Simulation summary

With GGA-PBEsol, we obtain for the (11-20) Ag surface in R-3m (5.7-Å-thick slab) a DOS near EF (about ±0.2 eV) of 0.369 states/eV per atom.

With GGA-PBE, we obtain for a neutral H interstitial in Bi2VAsO8 in C2 (24-atom cell) a net spin magnetic moment per cell of 0.999 Bohr magnetons.

With GGA-PBEsol, we obtain for a neutral B interstitial in Pt3NiAl4 in R3 (under -0.5% of biaxial strain in the (0001) plane ({111} on the underlying cubic axes), 32-atom cell, from the pure elements) an E_f of 2.10 eV.

Calculations on the (11-20) surface of MgZn3O4 in R-3m (4.6 Å film) with HSE03 (remark: doubtful: the step to a band edge, which was taken from another method's bands, may not hold here) yield an EA of 4.55 eV.

With optB86b-vdW, we obtain for a (110) thin film of MnCo2Si (manganese cobalt silicide) (thickness ≈ 8 Å) a DOS near EF (about ±0.2 eV) of 0.712 states/eV per atom, a spin polarization ratio near the Fermi energy of 17.80 % and a highest spin magnetic moment among all atomic sites of 3.321 Bohr magnetons.

Calculations on the (0001) rhombohedral LaOF surface (20.1-Å-thick slab) with HSE06@PBE yield an ionization potential of 6.72 eV.

Calculations on a two-dimensional (2D) nanosheet of InSbSe3 in R3m (1L) with PBE+D3(BJ) yield an avg. NN distance rNN of 2.766 angstrom, a geometric thickness (center to center of the outermost atoms) of 6.590 angstrom and a lattice parameter a of 3.992 angstrom.

Calculations on a two-dimensional (2D) nanosheet of GeSb2Se4 in R3m (1L) with HSE06 (remark: doubtful) yield an ionization potential of 5.13 eV.

Calculations on the (010) face of IrCuGe2 (iridium copper germanide) in Pnnm (9.8-Å-thick slab) with optB88-vdW yield an electron work function of 4.71 eV.

With PBE+D3(BJ), we obtain for a two-dimensional (2D) nanosheet of WSeS in C2/m (3 layers thick) an ionization potential of 4.93 eV.

With HSE06@PBE, we obtain for Ga2Al2Sb3As in Fmm2 a calculated band gap of 0.79 eV.

With GGA-PBE, we obtain for the (10-10) wurtzite CuI surface in P63mc (11.1-Å-thick slab) an EA of 3.26 eV. Experiment gives CuI (F-43m) an electron affinity of 3 eV.